DFT results

Within DFT (r2SCAN), SrHgO2 (space group R-3m) is found to have a density of 6.58 g/cm³, an energy above competing phases of -161 meV/atom and a cohesive energy of 3.84 eV/atom.
Within DFT (r2SCAN), Pt4YGe12 (space group Im-3, cubic) is found to have a density of 8.99 g/cm³, an energy above competing phases of 57 meV/atom, a cohesive energy of 4.66 eV/atom and a states at Fermi level of 0.52 per eV per atom.